First-principles data

At the DFT-r2SCAN level, a-Sn0.55Zn0.45O1.55 (remark: a learned potential made the glass) shows a static relative permittivity of 15.3.